DFT results

InGaZnO4 (P2/m), In monovacancy (V_{In}), cation-ordered model, 6-fold O-coordinated In site, mean neighbour distance 2.19 Å, spin moment 1 μB at charge 0 and 2 μB at charge -1, higher-energy local minimum at charge 0; DD-r2SCAN (remark: may be a broken-symmetry spin state; one charge is never the lowest (negative U)); transition level above valence band (0/-1) 1.28 eV; transition level below conduction band (0/-1) 2.80 eV